Calculated properties

At the AM05 level, Zr_{Mo}⁰ (6-fold site) in zirconium molybdenum nitride (ZrMoN2) (space group P31m) (36-atom supercell, elemental reference states) (remark: doubtful: it includes the strain energy of another functional's geometry) shows a formation enthalpy of -2.58 eV.
According to AM05, a neutral Al vacancy (4-fold site) in Sr2Au4Al3Ge (space group P-4m2) (40-atom cell, from the pure elements) (remark: doubtful: it includes the strain energy of another functional's geometry) has a formation enthalpy of 0.81 eV.
At the DFT-r2SCAN level, a neutral Sc-on-V antisite in Sc2V2GeSi (space group P4mm) (24-atom cell, from the pure elements) (remark: doubtful: the cells may be in different spin or electronic states, so their differences needn't come from the stated change) shows a formation enthalpy of 0.25 eV.
According to DFT-r2SCAN, V_{Nb}⁰ in niobium disilicide (space group P3112) (supercell size: 27 atoms, chemical potential limit: Si-rich) has a formation enthalpy of 2.62 eV.
At the OFR2 level, a neutral V-on-Ti antisite in TiV2Sn (space group P42/mmc) (32-atom cell, from the pure elements) (remark: doubtful: it includes the strain energy of another functional's geometry) shows a formation enthalpy of 0.11 eV.
At the r²SCAN+rVV10 level, V_{Al}⁰ (site 3 of 3) in Al3PAs2 (space group C2) (48-atom supercell, elemental reference states) (remark: doubtful: it includes the strain energy of another functional's geometry) shows a formation enthalpy of 4.97 eV.
According to DFT (LDA), a neutral Se-on-Te antisite (site 1 of 2) in Nb2SSeTe2 (space group P3m1) (24-atom cell, from the pure elements) (remark: doubtful: it includes the strain energy of another functional's geometry) has a formation enthalpy of -0.58 eV.
According to DFT-HSE06, Te_{Se}⁰ (next to 3 Cd and 1 Hg) in Cd2HgSe2Te (space group Cm) (36-atom supercell, elemental reference states) has a formation enthalpy of 0.31 eV.
At the DFT-PBEsol level, V_{Ti}⁰ in titanium nickel silicide (TiNiSi) (space group P-62m) (27-atom supercell, elemental reference states) shows a formation enthalpy of 3.06 eV.
At the PET-OMat-S (machine-learned potential) level, Mo_{Nb}⁰ (site 2 of 2) in zirconium niobium molybdenum sulfide (ZrNb2MoS8) (space group P3m1) (36-atom supercell, elemental reference states) (remark: doubtful: it includes the strain energy of another functional's geometry) shows a formation enthalpy of 0.47 eV.
At the DFT-HSE06 level, Si_{Se}⁰ (site 2 of 2) in Y4SiSe3 (space group I4/mmm) (32-atom supercell, elemental reference states) (remark: doubtful: it includes the strain energy of another functional's geometry) shows a formation enthalpy of 1.83 eV.
At the SOGGA level, Mn_{Sn}⁰ in barium manganese tin oxide (Ba3MnSn2O9) (space group P-3m1) (30-atom supercell, elemental reference states) (remark: doubtful: it includes the strain energy of another functional's geometry) shows a formation enthalpy of 0.91 eV.
According to PET-OMAD-S (machine-learned potential), Ge_{Si}⁰ (site 1 of 3) in GeSi3C (space group R-3m) (40-atom supercell, elemental reference states) has a formation enthalpy of 0.15 eV.
At the r²SCAN+rVV10 level, a neutral O vacancy (next to 2 Ge and 1 Ti) in TiGeO4 (space group Pmc21) (24-atom cell, from the pure elements) (remark: doubtful: it includes the strain energy of another functional's geometry) shows a formation enthalpy of 3.86 eV.
At the DFT-PBEsol level, a neutral Se vacancy (site 3 of 8) in Cd5Zn3Se8 (space group P3m1) (48-atom cell, from the pure elements) shows a formation enthalpy of 2.97 eV.
At the DFT-HSE06 level, V_{Zn}⁰ in hafnium zinc carbide (Hf2ZnC) (space group P21/m) (32-atom supercell, elemental reference states) (remark: doubtful: it includes the strain energy of another functional's geometry) shows a formation enthalpy of 2.15 eV.